C3H9In [P42/n] was studied in r²SCAN+D3(BJ), where its mean electron mass equals 1.11 electron masses.
Within r²SCAN+rVV10, C4Cl3CoO4Si [R3] (ε_[11-20] = +0.75%, uniaxial) is found to have a mean electron mass of 6.68 electron masses.
SrSnF6 [R-3] was studied in GAM, where its mean electron mass equals 0.72 electron masses.
Within DFT-r2SCAN, CaGeTe2 [P4/mmm] is found to have a mean electron mass of 0.09 electron masses.